First-principles data

rev-vdW-DF2 gives HCOO adsorbed on Mo(110) precovered with 5.3 Br per nm² (1.12 nm² cell) (remark: the layer rearranges into a higher form than its reference, and a lower one may exist) a shortest adsorbate-to-substrate O–Mo bond distance of 2.12 Å, a d(O–C) in the adsorbate of 1.27 Å and a d(C–H) in the adsorbate of 1.10 Å.